Simulation summary

formula & space group & system & functional & max. long-lived d moment (PM state) [Bohr magnetons] & largest instantaneous d-shell moment m_inst [Bohr magnetons] \\
\hline
magnesium chromium selenide (MgCr5Se8) & I-4m2 & vanadium dopant on a Cr site (4-fold site), on 1 of 10 sublattice sites & PBEsol+DMFT & 4.460 & 4.528 \\